We ran hybrid DFT (HSE06) on Ag on Ge's site in diamond-cubic Ge in Fd-3m (net spin 1 μB at charge 0 and 2 μB at charge -1) (remark: the spin is unsure; such barriers missed their lab check, and real ones can be far lower) and found that its classical thermal barrier for electron capture from the 1D configuration-coordinate model, starting charge state 0 is 0.93 eV, its electron capture barrier from Marcus theory (initial charge state 0) is 1.09 eV and its Marcus barrier for hole capture in charge state -1 is 0.18 eV. When the gas-phase dissociation In(allyl)Me2 → In(allyl)Me + CH3 is calculated with r2SCAN-D4//ωB97X-D3(BJ) (remark: not checked against measurements), the dissociation energy at 0 K is 2.35 eV. When HfCl4 adsorbed on pristine Ir(111) (1.02 nm² cell, gas at 10 Pa) is calculated with transition-state theory on rev-vdW-DF2//r2SCAN+rVV10 (remark: this method missed its lab check on desorption), the log₁₀ of the equilibrium fractional surface coverage of the undissociated molecule at 250 °C, reactions excluded is 0.0. We ran ωB97M-V/SMD//B3LYP-D4 on the second transition state in the aqueous cleavage of the Si-O bond of Si(OH)2F-OSi(OH)3 (a cluster model of SiO2) by HF with acetic acid (3 further explicit waters, etchant at 1 mol/L, its parts already together, associative path; at this point: 2 H transfers) and found that its WBI of the Si–O bond to the leaving group is 0.46, its q_IAO(central Si) is 1.97 e and its IAO charge q(O) of the leaving atom is -0.93 e.